First-principles data

process CrO2(OH)(g) + e⁻ → CrO(OH)(g) + O⁺(g) + 2e⁻; r2SCAN-D4//ωB97X-D3(BJ) (remark: not checked against measurements; the double hybrid and the other functionals disagree); thermodynamic threshold (T = 0 K): 18.95 eV